Formula  Space group  experiment  Functional  Formation energy per atom [eV/atom]
La₂SbCl₂  P3̄m1  -  r2SCAN+rVV10  -2.14
GaTbLi₂  Fm3̄m  -  r2SCAN  -0.32
MoZnBa₃O₇  Cmcm  -  r2SCAN  -2.64
sinhalite (AlMgBO₄)  -  -  HSE06  -2.90
ScNi4In  F-43m  -  r2SCAN+rVV10  -0.41
ScGeS₃  R3̄  -  rev-vdW-DF2  -1.13
Na2Si3O7  Cmc21  -  r2SCAN+rVV10  -2.82
Mo₂AlLiO₈  C2  -  r2SCAN  -2.37
ScTe  P4/nmm  -  r2SCAN+rVV10  -1.30
LuTeCl  P2₁/m  -  PBE  -1.67
Pt₂Ca₂Li  Immm  -  r2SCAN  -0.89
RuNb₂B₂  P4/mbm  -  r2SCAN  -0.68
Zn₃Ag₄Tm₂  C2/m  -  r2SCAN  -0.34
2H-ScCuO₂  P6₃/mmc  -  r2SCAN  -2.58
AuPdLi₂  P4/mmm  -  r2SCAN  -0.50
NaBrO₃  P2₁3  formation enthalpy -343 kJ/mol, or -0.711 eV/atom (cubic, 298 K)  r2SCAN  -0.61